Simulation summary

At the GFN1-xTB (tight binding) level, hexagonal Ge3 Sn1 (P63mc) shows a lowest zone-center optical phonon frequency (negative if imaginary) of 30.33 cm⁻¹.
At the PBE level, 2H-germanium shows a lowest zone-center optical phonon frequency (negative if imaginary) of 50.62 cm⁻¹.
At the GFN1-xTB (tight binding) level, a two-dimensional crystal of PtS2 (platinum disulphide) shows a mean 2D Young's modulus of 50.76 N/m.
According to PBE, trigonal Ge2 Sb1 Sc1 Te5 (P3m1) (remark: doubtful: it includes the strain energy of another functional's geometry) has a ΔHf of -0.40 eV per atom.
At the LDA level, orthorhombic magnesium silicon nitride (Pna21) shows a V/N of 10.4 Å^3/atom.
According to LDA, tetragonal O2 Sc2 Se1 (I4/mmm) has a lowest zone-center optical phonon frequency (negative if imaginary) of 48.65 cm⁻¹.
According to GW (G₀W₀@PBE), HfZr2TiO8 (P2) (+2.25% shear strain between [010] and [001]) has a theoretical minimum direct energy gap of 4.729 eV.
According to PBE, rhombohedral Bi1 Na1 O2 (R-3m) has a cell parameter a of 3.543 angstrom, a unit cell dimension c of 17.22 angstrom, a crystallographic density Dx of 7.026 g/cm³ and a mean nearest-neighbour (NN) spacing of 2.469 angstrom.
At the PET-OMat-S (machine-learned potential) level, trigonal C4 Hf1 Si3 (P3m1) shows an elastic constant C44 of 13.45 GPa and a polycrystalline Poisson's ratio ν (Hill average) of 0.346.
According to optB88-vdW, rock-salt calcium monosulfide (+1.5% isotropic strain within the (001) plane) has a direction-averaged hole mass mh (harmonic mean) of 0.511 m_e, an E(ε) − E(0) of 4.372 meV/atom and a mean in-plane normal stress in the tension-positive convention of 2.093 GPa.
At the PET-OMat-S (machine-learned potential) level, monoclinic Ge1 Mo1 Si7 W3 (Pm) (-1% isotropic strain within the (010) plane) shows an E(ε) − E(0) of 4.736 meV/atom and a mean in-plane normal stress in the tension-positive convention of -5.526 GPa.
As measured, HfTiO4 (orthorhombic, Pbcn) has an optical gap of 3.42 eV (nanostructure, nanocrystalline sputtered film, allowed indirect transition, optical transmission). At the B3LYP+D3(BJ)-ATM level, HfTiO4 (C2/m) (+1.5% biaxial strain in the (001) plane) shows a theoretical electronic band gap of 5.23 eV.
At the optB88-vdW level, NbW3Se8 (Pmm2) shows a near-Fermi-level density of states (DOS, window half-width ≈ 0.4 eV) of 0.318 states/eV per atom.
According to PBE+D3, rhombohedral Mg1 O6 Sn2 Zn1 (R3) has a me* of 0.22 m_e.
According to PBEsol, trigonal As1 Cd2 Cl1 (P3m1) has a cell parameter a of 4.420 angstrom, a unit cell dimension c of 6.729 angstrom, a crystallographic density Dx of 4.889 g/cm³, a mean nearest-neighbour (NN) spacing of 2.598 angstrom, a min. Cl–1NN distance of 2.761 angstrom and a d_max from Cl to its first coordination shell of 2.941 angstrom.
At the PBE level, trigonal Ga1 N2 Y1 (P3m1) (+2.4% biaxial strain in (0001), no Poisson relaxation) (remark: doubtful) shows a relative permittivity εr (electronic contribution, averaged over directions) of 7.729.